First-principles data

crystal	symmetry	system	functional	remark	result	lab value
Al substituting for Hf paired with an O vacancy at the 180° domain wall on (010) in polar orthorhombic (Pca2₁) HfO2	-	tetragonal order retained and polar layers in registry across the DW, defect charge +1, sites (0, 0, 0) and (-0.25, -0.25, -0.25) of the nonpolar reference cell, O site coordination 3, 1 pair/53 Å² of DW, DW propagation by intra-tetrahedral O displacement	r2SCAN on r2SCAN+rVV10 geometries	not checked against measurements	barrier for the same area of wall without the defect 0.282 eV	-
elemental silicon	-	nickel on a lattice site, most favourable atomic arrangement for each defect charge	DD-r2SCAN	the spin is unsure	transition level above valence band (0/-1) 0.62 eV; pressure coefficient of the transition level's height above the valence band (0/-1) 4 meV/GPa; pressure coefficient of the transition level's depth below the conduction band (0/-1) -21 meV/GPa	Si (Fd-3m): defect level above the valence band 0.77 eV (for Ni, 300 K, acceptor)
zinc-blende BP	F-43m	C on B's site, charge +1, no free-carrier scattering, 1e20 defects/cm³	r2SCAN + T-matrix and Boltzmann transport	this method missed its lab check on dopants that give free carriers	lattice thermal conductivity at 200 K 855 W/(m K); lattice thermal conductivity at 400 K 301 W/(m K); lattice thermal conductivity at 600 K 182 W/(m K)	-
amorphous InGaZnO4 of low density (5.24 g/cm³)	-	Zn atom (bonded to 4 O; 3.08 Å from the defect) at interstitial H (charge +1; as a hydroxyl; nearest metals Ga at 2.4 Å, Ga at 2.5 Å, Zn at 2.9 Å, Zn at 3.1 Å and Ga at 3.2 Å)	HSE06 on r2SCAN geometries	such values missed their lab check; a learned potential made the glass	quadrupole coupling C_Q of ⁶⁷Zn 17.9 MHz	-
amorphous SiO2 with 4.1 OH per nm²	-	etch step (*O)SiF3 + CH2F2(g) → *OCH2F + SiF4(g) (CH2F2 breaking the last Si-O back bond; once the site has reacted with 2 HF), at the Si that starts bonded to F at 1.56, F at 1.57, F at 1.57 and O at 1.60 Å, whose 1.60 Å bond breaks, 1.45 nm² cell	transition-state theory on rev-vdW-DF2//r2SCAN+rVV10	r2SCAN+rVV10 missed its lab check on barriers; one patch of a glass that a learned potential made; one site of one small amorphous model; the surface is metastable, as it has a lower form	log10 of the rate of crossing the barrier in s⁻¹ (from the gas at 1 Torr, per free site, 25 °C) -27.7; log10 of the rate of crossing the barrier in s⁻¹ (from the gas at 1 Torr, per free site, 250 °C) -15.3; log10 of the rate of crossing the barrier in s⁻¹ (from the gas at 1 Torr, per free site, 600 °C) -8.5; log10 of the rate constant of crossing the barrier in s⁻¹ (from the adsorbed state, 25 °C) -21.2; log10 of the rate constant of crossing the barrier in s⁻¹ (from the adsorbed state, 250 °C) -7.3; log10 of the rate constant of crossing the barrier in s⁻¹ (from the adsorbed state, 600 °C) 0.2	-
hydroxylated monoclinic HfO2(-111), with 2.3 terminal OH and 2.3 bridging OH per nm²	-	C atom (in C8H8O2Ru; bonded to 2 H and 2 C; one of 2 alike) of the adsorbed product of the step Ru(chd)(CO)3 → Ru(chd)(CO)2* + CO (chd = 1,3-cyclohexadiene), coverage 0.76 per nm²	r2SCAN+rVV10	the product may have lower forms	shortest bond length C-H 1.09 Å; longest bond length C-H 1.10 Å; shortest bond length C-C 1.52 Å; longest bond length C-C 1.54 Å; height above the adsorbate-free surface's top heavy atom 3.5 Å	-
gaseous Ti(OMe)4(PH3)	-	-	PBE0-D3(BJ)	-	dipole moment 0.71 D; HOMO energy -7.62 eV; calculated HOMO-LUMO gap 7.01 eV; zero-point energy 502.8 kJ/mol; standard entropy at 298 K 623 J/(mol K); harmonic wavenumber of the strongest infrared band 1191 cm-1	-
amorphous indium gallium zinc oxide with an atomic ratio of In:Ga:Zn = 2:1:3	-	O atom (bonded to 1 In, 1 Ga and 2 Zn; 3.32 Å from the defect) at an O vacancy holding one H (charge -1; as H on metal; the missing O was bonded to 1 In, 1 Ga and 2 Zn; nearest metals In at 1.9 Å, Ga at 1.9 Å, Zn at 2.4 Å, Zn at 2.4 Å and Zn at 3.4 Å)	DFT-r2SCAN	such values missed their lab check; a learned potential made the glass; it may ionize in a larger cell; metals trap two of the electrons, and in HSE06 such forms are almost never as stable as charge +1	quadrupole coupling C_Q of ¹⁷O 2.02 MHz; field-gradient asymmetry η 0.35	-
indium gallium oxide (amorphous, 1 In per 2 Ga)	-	H atom (neighbours Ga at 1.58 Å (which has 3 O); nearest O at 2.69 and 2.75 Å) at an O vacancy holding one H (charge 0; as H on metal; the missing O was bonded to 2 Ga; nearest metals Ga at 1.6 Å, Ga at 1.9 Å, Ga at 2.6 Å, In at 3.2 Å and Ga at 3.5 Å)	DFT-r2SCAN	not checked against measurements; a learned potential made the glass; it may ionize in a larger cell; this form is never the stable one in HSE06	isotropic ¹H hyperfine coupling 169 MHz; principal ¹H hyperfine value (smallest in size) 166 MHz; principal ¹H hyperfine value (middle in size) 168 MHz; principal ¹H hyperfine value (largest in size) 174 MHz	-
wurtzite ZnO with Be on 25% of the cation sites	-	(0001) film at -3% biaxial strain, one quasi-random Zn36Be12O48 cell	r2SCAN+rVV10	not checked against measurements	longitudinal sound speed along c at open circuit 7.15 km/s	-
a-Al2O3 (7.2 OH/nm²)	-	reaction MoCl5 → MoCl4* + Cl* at a full inhibitor layer of ethanol (bound by EtOH + OH* → C2H5O* + H2O; 5.4 per nm²), slab cell with a surface area of 1.11 nm²	HSE06-D3(BJ)//r2SCAN+rVV10	not checked against measurements; one patch of a glass that a learned potential made; the slab has a lower form; the top may be a constrained point on the way into the layer	transition-state energy (relative to the separated reactants) 0.17 eV; shift of the transition-state energy by the inhibitor (inhibited less uninhibited surface, each at its best site) 2.14 eV	-
GaO⁻ + Br dissociation channel of electron attachment to an isolated GaOBr molecule	-	-	ωB97M-V//ωB97X-D3(BJ)	not checked against measurements	thermochemical threshold energy at 0 K 0.48 eV	-
gas-phase dissociative ionization e⁻ + SiMe3(NCO) → SiMe3 + NCO⁺ + 2 e⁻	-	-	r2SCAN-D4//ωB97X-D3(BJ)	not checked against measurements	thermochemical threshold energy at 0 K 16.88 eV	-
MoOCl4(ads) → MoOCl3(ads) + Cl(ads) on Si-terminated tetragonal MoSi2(112)	-	-	optB88-vdW//rev-vdW-DF2	the same calculation in rev-vdW-DF2 missed its lab check; the surface itself rearranges; the barrier may be too low, as DFT didn't follow the whole path; it probably has a faster way to split	activation barrier from the adsorbed reactant 0.18 eV; energy of the transition state relative to the gas-phase reactant -2.79 eV	-
one Pt atom on free-standing monolayer h-BN with a single B vacancy whose 3 rim atoms are replaced by O	-	-	RPBE on r2SCAN+rVV10 geometries	not checked against measurements	barrier to pass through the sheet from where it lands 2.22 eV	-
reaction WBr5(g) + 2 SiH3N(CH3)2(g) → WSi2(s) + 2 HN(CH3)2(g) + 5/2 Br2(g) + 2 H2(g)	-	-	RPBE//rev-vdW-DF2	this method missed its lab check, putting depositions too far uphill	electronic reaction energy 2.33 eV; reaction free energy with each gas at 1 bar (200 °C) 0.52 eV; reaction free energy with each gas at 1 bar (300 °C) 0.14 eV; reaction free energy with each gas at 1 bar (400 °C) -0.23 eV	-